Simulation summary

PBE predicts that ZrHf3O8 (space group Pmm2) (+0.8% (001) biaxial strain) has a volume of 11.4 Å^3/atom.